Calculated properties

We ran r2SCAN on rhombohedral ordered SnS1.5Te0.25Se0.25 (space group R3m) and found that its aggregate shear-wave velocity VS is 2.341 km/s and its elastic Debye temperature θD is 262.8 K. When cubic Ru3Rh (space group Pm-3m) is calculated with PBEsol, the aggregate shear-wave velocity VS is 4.180 km/s and the elastic Debye temperature θD is 580.6 K. When Zn5Se3Te2 (space group Imm2) is calculated with PBEsol, the aggregate shear-wave velocity VS is 2.194 km/s and the elastic Debye temperature θD is 251.2 K. We ran PBEsol on YSc3InN5 (space group Imm2) and found that its aggregate shear-wave velocity VS is 4.817 km/s and its elastic Debye temperature θD is 691.4 K. We ran PET-OMat-S (machine-learned potential) on NiPtAs4 (space group P21/c) and found that its aggregate shear-wave velocity VS is 2.634 km/s and its elastic Debye temperature θD is 337.6 K. We ran PET-OMat-S (machine-learned potential) on monoclinic Fe3NiSbAs7 (space group Pm) and found that its aggregate shear-wave velocity VS is 3.160 km/s and its elastic Debye temperature θD is 412.8 K. We ran SevenNet-l3i5 (machine-learned potential) on monoclinic Al2GaNb3N8 (space group Pm) and found that its aggregate shear-wave velocity VS is 2.757 km/s and its elastic Debye temperature θD is 379.8 K. We ran PET-MAD-S 1.6+D3(BJ) (machine-learned potential) on CsRbSb4S8 (space group P1) (remark: doubtful: it relaxed to a cell whose proportions differ from the given one's by over 8%) and found that its aggregate shear-wave velocity VS is 1.609 km/s and its elastic Debye temperature θD is 176.0 K. When monoclinic Cd9Zn2HgS12 (space group Cm) is calculated with Stillinger-Weber (force field), the aggregate shear-wave velocity VS is 2.758 km/s and the elastic Debye temperature θD is 316.3 K. We ran SevenNet-l3i5 (machine-learned potential) on monoclinic TiV3Co2Pd2Si4 (space group Pm) and found that its aggregate shear-wave velocity VS is 3.043 km/s and its elastic Debye temperature θD is 430.3 K. We ran MACE-MPA-0 (machine-learned potential) on cubic Co4AlSiO8 (space group F-43m) and found that its aggregate shear-wave velocity VS is 3.314 km/s and its elastic Debye temperature θD is 514.5 K. We ran PET-OMat-S (machine-learned potential) on monoclinic Hf2ZrCN2 (space group Pm) and found that its aggregate shear-wave velocity VS is 3.689 km/s and its elastic Debye temperature θD is 530.1 K. When monoclinic Cd3TeSSe (space group Cm) is calculated with Stillinger-Weber (force field), the aggregate shear-wave velocity VS is 2.259 km/s and the elastic Debye temperature θD is 244.5 K. When tetragonal Al3PAs2 (space group I-4m2) is calculated with PBE, the aggregate shear-wave velocity VS is 3.627 km/s and the elastic Debye temperature θD is 424.3 K. When rhombohedral Li3NbTe3S (space group R3m) is calculated with PET-OMAD-S (machine-learned potential), the aggregate shear-wave velocity VS is 1.140 km/s and the elastic Debye temperature θD is 119.5 K. When monoclinic Ga2AlAsN2 (space group Pm) is calculated with PET-OMat-S (machine-learned potential), the aggregate shear-wave velocity VS is 3.149 km/s and the elastic Debye temperature θD is 417.2 K. We ran PBEsol on monoclinic ordered MgAl0.5In0.5 (space group P2/m) and found that its aggregate shear-wave velocity VS is 2.400 km/s and its elastic Debye temperature θD is 289.1 K. We ran PET-OMAD-S+D3(BJ) (machine-learned potential) on cubic B4As3N (space group P-43m) and found that its aggregate shear-wave velocity VS is 5.066 km/s and its elastic Debye temperature θD is 743.6 K. We ran PBEsol on orthorhombic ordered AgInTe0.5Se1.5 (space group Fmm2) and found that its aggregate shear-wave velocity VS is 1.544 km/s and its elastic Debye temperature θD is 169.5 K. When hexagonal LuSc7Te (space group P-6) is calculated with SevenNet-0 (machine-learned potential), the aggregate shear-wave velocity VS is 1.732 km/s and the elastic Debye temperature θD is 199.6 K. We ran MACE-MPA-0+D3(BJ) (machine-learned potential) on rhombohedral ScInGa2O6 (space group R3) and found that its aggregate shear-wave velocity VS is 3.518 km/s and its elastic Debye temperature θD is 526.9 K. We ran PBEsol on tetragonal Cs2AgBiI4Br2 (space group I4/mmm) and found that its aggregate shear-wave velocity VS is 1.308 km/s and its elastic Debye temperature θD is 127.8 K. When trigonal Cd6SeS5 (space group P31m) is calculated with Stillinger-Weber (force field), the aggregate shear-wave velocity VS is 2.819 km/s and the elastic Debye temperature θD is 316.6 K. When cubic ordered Al0.75In0.25N (space group P-43m) is calculated with optB88-vdW, the aggregate shear-wave velocity VS is 4.689 km/s and the elastic Debye temperature θD is 678.7 K.